Calculated properties

Rb2CdPbTe4 in I-42m, with the lattice vectors of Rb2CdGeTe4 / DFT-HSE06 / calculated bandgap: 0.8 eV
VNi3Se4 in P-42m, +2% (001) biaxial strain, out-of-plane dimension fixed / WC / average DOS within approximately ±0.2 eV of the Fermi level: 1.036 states/eV per atom
VFe2Pt2 in C2/m / DFT-PBEsol (remark: doubtful) / net spin moment: 0.9 Bohr magnetons per atom
AuSe2Br6 in P-1, under 3 GPa / rev-vdW-DF2 / average DOS within approximately ±0.2 eV of the Fermi level: 0.318 states/eV per atom
LiLuO2 in I41/amd, biaxial ε_∥ = +0.75%, (110) plane / DFT-PBEsol / m_e*: 0.42 m0
C5H3Cl2HgI2As in C2/c / HSE06+D3(BJ) / calculated minimum direct band gap: 3.135 eV
Sc3Sn in Pm-3m / OFR2 / average DOS within approximately ±0.2 eV of the Fermi level: 2.047 states/eV per atom / average electron speed at the Fermi level: 1.964 10⁵ m/s
K2CdSnCl6 in R3 / PET-OMAD-S (machine-learned potential) / formation energy from the elements: -1.5 eV per atom
Cs2GeCl3Br in I4mm / DFT (LDA) / volume per atom: 32 Å³/atom
CoPt2Ni9 in P4/mmm, +1.6% [100] uniaxial strain, lateral dimensions fixed / DFT-PBEsol / net spin moment: 0.7 Bohr magnetons per atom
ZrPtGa in P-62m / vdW-DF3-opt2 / average DOS within approximately ±0.2 eV of the Fermi level: 0.282 states/eV per atom
GdSb2O4Cl in P4/mmm / N12 / net spin moment: 0.9 Bohr magnetons per atom
C3H3IN2O3 in P21/m, under 1.5 GPa / r2SCANh / calculated bandgap: 3.4 eV
Sc4HfNi5 in P4/mmm / DFT-PBEsol / volume per atom: 15 Å³/atom
CaAg2GeS3Se in P21 / optB88-vdW / calculated bandgap: 1.4 eV
Cs2Mg2Zn6As3P3 in Fmm2, ordered, space group Fmm2, 47% unlike pairs / DFT-r2SCAN / energy relative to the C2 ordering with 73% unlike pairs: 3.358 meV per atom
MgTaRuPt in F-43m / DFT-PBEsol / formation energy from the elements: -0.4 eV per atom
FeNiSe in P-3m1, with the lattice vectors of FeNiTe / PBEsol+DMFT / calculated bandgap: 0.0 eV
Sn2S3Se in C2/m / HSE06+D3 / volume per atom: 25 Å³/atom
C6F4Cl2 in P21/c / PET-MAD-S 1.6+D3(BJ) (machine-learned potential) / incompressibility: 9 GPa
In6AlAs6Sb in R3m / SevenNet-l3i5 (machine-learned potential) / VRH shear modulus G: 20.61 GPa / polycrystalline Young's modulus (Hill): 54.18 GPa / C11: 78.12 GPa / C12: 35.19 GPa / C13: 31.65 GPa / C33: 84.54 GPa
TiCo6Al5 in Cmmm / DFT-PBEsol / incompressibility: 196 GPa
C6H10Cl4N4Pt in P-1, under 1.5 GPa / r2SCAN+SOC / calculated bandgap: 2.4 eV
C3H3BrN2Se3 in P21/m / r2SCAN+D3(BJ) / formation energy from the elements: 0.2 eV per atom
Ta8Ni3Pt in I4122 / DFT-r2SCAN / calculated bandgap: 0.0 eV
Au2GaGe2 in Cmc21 / DFT-HSE06 / calculated bandgap: 0.0 eV
Hf2S in P63/mmc, -2.4% [1-100] uniaxial strain, lateral dimensions fixed / DFT-r2SCAN (remark: doubtful) / average DOS within approximately ±0.2 eV of the Fermi level: 0.439 states/eV per atom
CsNa2PO4 in I-42m / RPA@r2SCAN (remark: doubtful: it includes the strain energy of another functional's geometry) / formation energy from the elements: -2.4 eV per atom
Cr2Hf2C3 in R3m, biaxial ε_∥ = -1%, (10-10) plane / DFT-r2SCAN / lattice strain perpendicular to the (10-10) planes: 0.854 %
NiVO4 in P2/c, -0.75% [010] uniaxial strain / DFT-HSE06 / maximum site-projected spin moment: 0.936 μB
Bi5Sb3O14 in P-1 / DFT-PBEsol / volume per atom: 15 Å³/atom
Hf2Co6B in Fm-3m, biaxial ε_∥ = -0.75%, (001) plane / MACE-MPA-0 (machine-learned potential) / volume per atom: 12 Å³/atom